Simulation summary

Sr7MgTa32O88 (P312)
functional: HSE
calculated band gap E_g: 5.05 eV

Li₂MnSiO₄ (Pmn2₁)
functional: HSE
calculated minimum direct band gap: 4.91 eV

Fe11O12 (P-1), (20-1) surface
functional: r²SCAN+U+rVV10
ionisation energy: 4.10 eV

Ba4Bi3MgO12 (Im-3m), (310) surface
functional: r²SCAN
surface energy σ: 0.91 J m⁻²

stannite Ag2CdGeSe4 (I-42m), (001) surface
functional: r²SCAN
remark: may be polar
surface energy σ: 0.89 J m⁻²

Ti₄GaC₂ (Cmcm)
functional: r²SCAN
K_0: 179 GPa

ordered Ba₀.₅Sr₀.₅ZrO₃ (Imm2)
functional: r²SCAN
ρ_calc: 5.80 g/cc
ΔE vs. competing phases: 13 meV per atom
cohesive energy per atom: 6.81 eV atom⁻¹

YZrMn₄Ge₄ (P4/mmm)
functional: r²SCAN
K_0: 93 GPa

Ba₂AgScO₄ (P4/mmm)
functional: r²SCAN
formation energy from the elements: -2.71 eV atom⁻¹

Ca₄Rh₇Bi₆ (Im-3m)
functional: r²SCAN
ρ_calc: 9.90 g/cc
ΔE vs. competing phases: -53 meV per atom
cohesive energy per atom: 4.09 eV atom⁻¹
electronic DOS g(E_F): 0.36 per eV per atom

ZnInAsSe (R3m)
functional: r²SCAN+rVV10
atomic volume: 25.5 Å³ per atom

Sc₃Si₅ (P-62m)
functional: GGA-PBEsol
formation energy from the elements: -0.72 eV atom⁻¹
experiment: Sc3Si5 (AlB2 type, P6/mmm): formation enthalpy = -569 kJ/mol (298 K)

Mo5AlGe2 (I4/mcm), neutral Mo vacancy, Mo-rich
functional: r²SCAN
defect formation energy: 0.90 eV

(100)-oriented Ba₄PdSn₁₁O₁₆ surface (Pm)
functional: r²SCAN
remark: perhaps lowered by a distortion
surface energy σ: 0.40 J m⁻²

(001)-oriented Ho₂O₂Te surface (I4/mmm)
functional: HSE06, as a correction to r²SCAN+rVV10
remark: 4f levels left out
HSE06 ionization potential: 6.40 eV
electron affinity χ of the lowest-energy surface calculated with HSE06: 4.77 eV

CaIrO3 (Cmcm)
functional: r²SCAN
equilibrium crystal shape (ECS) elongation: 1.12
flatness of the Wulff construction: 1.099
area-averaged γ of the equilibrium crystal shape (ECS): 1.38 J m⁻²
formation energy of a 5 nm nanoparticle: -1.767 eV atom⁻¹

Mg3GaN (Pm-3m)
functional: HSE
ρ_calc: 3.34 g/cc
ΔE vs. competing phases: 111 meV per atom

Y₄Al₄O₁₁ (P1), Co_{Al}
functional: the study of a defect (r²SCAN, against HSE06's band edges)
formation energy of the defect with the Fermi level at mid-gap, under growth conditions that favour it: 2.45 eV

monoclinic Rb₂MoO₄
functional: r²SCAN
formation energy from the elements: -2.27 eV atom⁻¹
experiment: formation enthalpy = -1493.7 kJ/mol

Ca₂Rh₂Al (Immm)
functional: r²SCAN
ρ_calc: 5.09 g/cc
ΔE vs. competing phases: 5 meV per atom
cohesive energy per atom: 4.40 eV atom⁻¹
electronic DOS g(E_F): 0.42 per eV per atom

YPSe₄ (P-1)
functional: optB86b-vdW
formation energy from the elements: -0.84 eV atom⁻¹

2-MnP₄
functional: the study of doping limits (r²SCAN, against HSE06's band edges)
n-type doping limit (E_CBM − E_F): -0.48 eV
VBM-referenced Fermi energy at the hole-doping limit: -0.88 eV

Cu8Zn15BeAl8S32 (I-4)
functional: B3LYP
magnetic moment per atom: 0.00 μB per atom

Li₂BaSnTe₄ (I-42m)
functional: HSE
calculated minimum direct band gap: 1.22 eV